DFT results

crystal; symmetry; functional; formation energy [eV per atom]
La3Al2 intermetallic; No. 127; r2SCAN; -0.31
C8H14Cu2N6O5; C2/c; r²SCAN+rVV10; -0.39
Pd12Cu6Ga; R-3; r2SCAN; -0.16
SrGa2H2; P-3m1; r2SCAN; -0.52
europium rhodium germanide (EuRhGe3); No. 107; r2SCAN; -0.67
ScZr2Sn2 intermetallic; No. 127; r2SCAN; -0.58
thallium lead chloride (Tl2PbCl8); No. 12; r²SCAN+rVV10; -1.01
Ag2(HF)2(HF2)F2; C2/c; r2SCAN; -1.45